Simulation summary

When NaMnO3 in R-3 is calculated with r2SCAN+U, the mean atomic volume is 11 A^3/atom.

When C5H4O2S2 in P-1 is calculated with r2SCAN+D4, the computed VBM–CBM gap is 2.3 eV.

When Lu2B4O8(C2O4) in C2 is calculated with DFT (r2SCAN), the formation enthalpy is -2.5 eV atom⁻¹.

When ZnCoSe2 (zinc cobalt selenide) in #122 (transition: Néel) is calculated with r2SCAN linear response, the Weiss constant θ from linear-response J_ij is -436 K, the magnon bandwidth from linear-response theory is 85 meV and the magnon velocity v_m calculated by the linear-response method is 35.9 km/s.

We ran DFT (r2SCAN) on InAlSi2O6 in #5 and found that its formation enthalpy is -2.8 eV atom⁻¹.

We ran DFT (r2SCAN) on CoSbS in #160 and found that its formation enthalpy is -0.1 eV atom⁻¹.

We ran PET-OMat, quasi-harmonic to first order (on a structure that the potential relaxed and DFT didn't) on LaBC5 in #20 and found that its α_L (directional avg., 300 K, ML potential) is 5.5 ppm/°C, its thermodynamic Grüneisen parameter at 300 K computed with a machine-learned interatomic potential is 1.07, its axial thermal expansivity along a at T = 300 K using a machine-learned force field is -2.2 ppm/°C, its linear thermal expansion coefficient along the b axis at 300 K from a machine-learned potential is -1.1 ppm/°C and its α_c (300 K, MLIP) is 19.7 ppm/°C.

We ran DFT (r2SCAN) on Rb2CuTaS4 (rubidium copper tantalum sulfide) in #70 and found that its G is 9 GPa and its modulus of elasticity in tension is 24 GPa.

When Sr3Cu2O5 (strontium copper oxide) in #71 is calculated with DFT (r2SCAN), the mean atomic volume is 14 A^3/atom.

When LiCuCrO4 in I-4 is calculated with DFT (r2SCAN), the mean atomic volume is 12 A^3/atom.

When NaCuMn2O6 (sodium copper manganese oxide) in #193 is calculated with r2SCAN+rVV10 (remark: the magnetic order is undecided), the magnetic moment per atom is 0.0 μ_B/atom.

As measured, Cr2GeC (P63/mmc) has a density of 6.88 g/cm³ (theoretical density from lattice parameters). We ran DFT (PBE) on Cr2GeC MAX phase and found that its volumetric mass density is 6.94 g cm⁻³, its signed distance to the hull of all other phases (positive above) is 0 meV atom⁻¹, its cohesive energy per atom is 5.05 eV atom⁻¹ and its DOS at the Fermi level is 0.58 per eV per atom.

We ran r2SCAN linear response, mean field on BaFe2O4 (barium iron oxide) in #4 and found that its linear-response MFA antiferromagnetic transition temperature T_N is 1533 K.

We ran hybrid DFT (HSE06) on Cs2Ag2BeP2 (cesium silver beryllium phosphide) in #12 and found that its mean atomic volume is 35 A^3/atom.

When CsAsF6 in #156 is calculated with PBE0, the computed lowest direct bandgap is 9.22 eV, the volumetric mass density is 3.07 g cm⁻³ and the signed distance to the hull of all other phases (positive above) is 7 meV atom⁻¹.

We ran DFT (r2SCAN) on BaIrAsH in #129 and found that its formation enthalpy is -0.7 eV atom⁻¹.

When alpha-CoI2 is calculated with r2SCAN+U+rVV10, the mean atomic volume is 31 A^3/atom.

Measurements on SrCN2 (phase not stated) find a formation enthalpy of -72.5 kcal/mol (298 K). We ran HSEsol on SrCN2 in #140 and found that its formation enthalpy is -0.9 eV atom⁻¹.

When BaSrFeNbO6 in #216 is calculated with DFT (r2SCAN), the computed lowest direct bandgap is 1.82 eV.

Measurements on CuCN (phase not stated) find a density of 2920 kg/m³, or 2.92 g/cm³ (298 K). We ran DFT (r2SCAN) on CuCN in R3m and found that its volumetric mass density is 4.19 g cm⁻³ and its cohesive energy per atom is 5.01 eV atom⁻¹.

We ran HSEsol on Li3NbS4 (lithium niobium sulfide) in #217 and found that its formation enthalpy is -1.3 eV atom⁻¹.

We ran DFT (r2SCAN) on Zr5GaAl3 intermetallic in #193 and found that its mean atomic volume is 20 A^3/atom.

We ran DFT (PBE) on K2SnBi2 intermetallic in #72 and found that its volumetric mass density is 4.63 g cm⁻³, its signed distance to the hull of all other phases (positive above) is 43 meV atom⁻¹ and its cohesive energy per atom is 2.27 eV atom⁻¹.

When Sm2Pt2Ag intermetallic in #127 is calculated with DFT (r2SCAN), the mean atomic volume is 22 A^3/atom.